Simulation summary

When LiAcVN₃ (Cmcm, no. 63) is calculated with r²SCAN, the d_NN(V–N) is 1.78 Å, the d_NN(Li–N) is 2.00 Å and the d_NN(Ac–N) is 2.72 Å. When ScVRh₂Sb₂ (Pmn2₁, no. 31) is calculated with r²SCAN, the d_NN(V–Rh) is 2.41 Å, the d_NN(Rh–Sb) is 2.58 Å and the d_NN(Sc–Rh) is 2.71 Å. When C17H19IrOS (P-1) is calculated with r²SCAN+rVV10, the d_NN(H–C) is 1.08 Å, the d_NN(C–O) is 1.22 Å, the nearest-neighbour C–C distance is 1.38 Å, the d_NN(C–S) is 1.83 Å and the d_NN(Ir–C) is 2.04 Å. We ran r²SCAN+U on CsRb₂CeF₆ (P2₁/c, no. 14) and found that its d_NN(Ce–F) is 2.29 Å, its d_NN(Rb–F) is 2.77 Å and its d_NN(Cs–F) is 2.86 Å. When Ca₂AgSi₂ (C2/m, no. 12) is calculated with r²SCAN, the nearest-neighbour Si–Si distance is 2.36 Å, the d_NN(Ag–Si) is 2.60 Å and the d_NN(Ca–Si) is 3.08 Å. We ran r²SCAN+rVV10 on C₉H₁₁N₃O₃S₂ (P1̄, no. 2) and found that its d_NN(H–N) is 1.03 Å, its d_NN(C–H) is 1.08 Å, its d_NN(C–N) is 1.34 Å and its d_NN(O–S) is 1.44 Å. We ran r²SCAN+rVV10 on BaSn₂Te₃ (Pmc2₁, no. 26) and found that its d_NN(Sn–Te) is 2.92 Å and its d_NN(Ba–Te) is 3.49 Å. We ran r²SCAN+rVV10 on BaYSe₂F (P4/mmm, no. 123) and found that its d_NN(Y–F) is 2.17 Å, its d_NN(Y–Se) is 2.78 Å and its d_NN(Ba–Se) is 3.53 Å. We ran r²SCAN+U on Sr₂FeWO₆ (P1̄, no. 2) and found that its d_NN(W–O) is 1.91 Å, its d_NN(Fe–O) is 2.07 Å and its d_NN(Sr–O) is 2.53 Å. When Sr₃Cu₆P₅ (Pmmn, no. 59) is calculated with r²SCAN, the d_NN(Cu–P) is 2.32 Å, the nearest-neighbour Cu–Cu distance is 2.47 Å and the d_NN(Sr–P) is 3.05 Å. We ran r²SCAN on SrPd₂CuGa₄ (R3̄m, no. 166) and found that its d_NN(Cu–Ga) is 2.56 Å, its d_NN(Pd–Ga) is 2.59 Å and its d_NN(Sr–Ga) is 3.22 Å. When Zr₂Ni₂Bi (P4/mbm, no. 127) is calculated with r²SCAN, the nearest-neighbour Ni–Ni distance is 2.42 Å, the d_NN(Zr–Ni) is 2.73 Å and the d_NN(Ni–Bi) is 2.76 Å.